Calculations on Co2ZrAl (Fm-3m) with r2SCAN yield a unscreened plasma energy of free electrons of 3.92 eV, a lowest plasmon of 16.03 eV, a sunlight absorbed by an opaque piece of 51 %, a daylight through a 10 nm film of 24 % and a mean interband ε2 from 800 to 2500 nm of 12.

With r2SCAN, we obtain for Hf$_{8}$Al (No. 139) a unscreened plasma energy of free electrons of 2.93 eV, a lowest plasmon of 16.76 eV, a plasmonic quality −ε1/ε2 at 633 nm of 0.36, a sunlight absorbed by an opaque piece of 38 %, a daylight through a 10 nm film of 26 % and a width of hyperbolic range of 0.00 eV.